Computed values

Na₂CdF₂Cl₂ (P4/mmm) | r2SCAN+D3(BJ) | density 2.704 g cm⁻³ | mean nearest-neighbor separation 2.472 Å | unit-cell parameter a 4.306 Å | lattice parameter c 8.853 Å | average Na-site bond length (8 nearest neighbors) 2.989 Å
NbC (P6₃/mmc) | DFT (PBEsol) | density 7.937 g cm⁻³ | mean nearest-neighbor separation 2.223 Å | unit-cell parameter a 3.094 Å | lattice parameter c 5.297 Å | average C-site bond length (6 nearest neighbors) 2.223 Å; vs experiment: NbC (Fm-3m): density = 7.8 g/cm³ (298 K)
ordered Al₀.₅In₀.₅P (P3m1) | DFT (PBEsol) | density 4.003 g cm⁻³ | mean nearest-neighbor separation 2.433 Å | unit-cell parameter a 3.889 Å | lattice parameter c 19.36 Å | first-shell ⟨d⟩ at the P site 2.517 Å
NaNbWO₆ (R3) | DFT (PBE) | density 5.515 g cm⁻³ | mean nearest-neighbor separation 1.927 Å | unit-cell parameter a 5.498 Å | lattice parameter c 13.65 Å | average Na-site bond length (6 nearest neighbors) 2.519 Å
CdPtInPb (F4̄3m) | DFT (PBEsol) | density 12.24 g cm⁻³ | mean nearest-neighbor separation 3.027 Å | unit-cell parameter a 6.991 Å | average Cd-site bond length (8 nearest neighbors) 3.027 Å
ordered PbGe₀.₅Sn₀.₅ (R3m) | DFT (PBE) | density 6.864 g cm⁻³ | mean nearest-neighbor separation 2.834 Å | unit-cell parameter a 4.637 Å | lattice parameter c 23.60 Å | average Pb-site bond length (4 nearest neighbors) 2.959 Å
In₂GaAlS₆ (R3) | DFT (PBE) | density 4.218 g cm⁻³ | mean nearest-neighbor separation 2.461 Å | unit-cell parameter a 6.383 Å | lattice parameter c 17.36 Å | average S-site bond length (4 nearest neighbors) 2.566 Å
Pt₃Cu (P6̄m2) | DFT (PBEsol) | density 18.84 g cm⁻³ | mean nearest-neighbor separation 2.652 Å | unit-cell parameter a 2.706 Å | lattice parameter c 9.017 Å | average Pt-site bond length (12 nearest neighbors) 2.743 Å
gray As (R3̄m) | DFT (PBE) | density 5.510 g cm⁻³ | mean nearest-neighbor separation 2.555 Å | unit-cell parameter a 3.817 Å | lattice parameter c 10.74 Å | average As-site bond length (3 nearest neighbors) 2.555 Å; vs experiment: density = 5.778 g/cm³ (α, rhombohedral), a = 3.762, c = 10.542 Å (α-As (hR2-As type), 298 K)
face-centered cubic Ag | DFT (PBEsol) | density 10.74 g cm⁻³ | mean nearest-neighbor separation 2.867 Å | unit-cell parameter a 4.055 Å | average Ag-site bond length (12 nearest neighbors) 2.867 Å; vs experiment: density = 10.51 g/cm³ (fcc), a = 4.08 Å (cubic, 300 K)
Ag₄SnSe₂S₂ (P4̄2₁m) | DFT (PBEsol) | density 6.364 g cm⁻³ | mean nearest-neighbor separation 2.538 Å | unit-cell parameter a 6.080 Å | lattice parameter c 10.90 Å | average Sn-site bond length (4 nearest neighbors) 2.548 Å
rock salt ZnTe | DFT (PBEsol) | density 7.117 g cm⁻³ | mean nearest-neighbor separation 2.824 Å | unit-cell parameter a 5.647 Å | average Zn-site bond length (6 nearest neighbors) 2.824 Å; vs experiment: ZnTe (zincblende, F-43m): density = 5.636 g/cm³